Computed values

isolated Ru atom on Mo(110) with a (2×1) O superstructure (1/2 ML, triply coordinated hollow sites) by r2SCAN+rVV10 (remark: the adatom is metastable, as it's lower once it enters or rearranges the surface) → distance to the nearest Mo atom (at its lowest site) 2.23 Å, height above the clean surface's outermost atom (at its lowest site) 0.57 Å, Bader charge (at its lowest site) -0.29 e, magnitude of its Hirshfeld spin moment (at its lowest site) 0.00 μB